## Y3Rh2Au (space group P4/mmm)
DFT (r2SCAN) results
first-neighbor distance r(Y–Rh): 2.96 angstrom
first-neighbor distance r(Y–Au): 3.10 angstrom

## Ba5Ge2Te2 (space group #64)
r²SCAN+rVV10 results
C11: 62.7 GPa
C12: 16.1 GPa
C13: 16.1 GPa
C22: 60.6 GPa
C23: 20.5 GPa
C33: 59.2 GPa

## intermetallic Hf2NbSn (space group #123)
DFT (r2SCAN) results
interband ε_2 at 0.5 eV: 39
interband ε_2 at 0.75 eV: 35
interband ε_2 at 1 eV: 40
interband ε_2 at 1.25 eV: 30
interband ε_2 at 1.5 eV: 24
interband ε_2 at 2 eV: 20

## zirconium niobium aluminum carbide Zr3NbAl2C2 (space group #156)
DFT (r2SCAN) results
C11: 277 GPa
C12: 63.2 GPa
C13: 88.3 GPa
C33: 246 GPa
C44: 109 GPa
C14: -0.1 GPa

## ordered Sn0.75Ge0.25Se (space group #31)
r²SCAN+rVV10 shifted to the HSE06 gap results
calculated onset–gap separation (E_onset − E_gap): 0.03 eV
photon energy at which the direct absorption coefficient reaches 10 μm⁻¹: 0.90 eV
direct-transition absorption coefficient α(589 nm): 75 per μm
theoretical maximum power conversion efficiency of a 0.5 μm thick solar cell from direct absorption: 13.4 %

## Sr2MgPt4Zn3 (space group P-4m2)
DFT (r2SCAN) results
C11: 133 GPa
C12: 55.6 GPa
C13: 83.9 GPa
C33: 141 GPa
C44: 34.0 GPa
C66: 30.6 GPa

## intermetallic ScHfFe2 (space group #123)
DFT (r2SCAN) results
density of states at the Fermi energy: 0.76 per eV per atom

## intermetallic ZrCo8Zn3 (space group #156)
DFT (r2SCAN) results
atomic volume: 12.6 Å³ per atom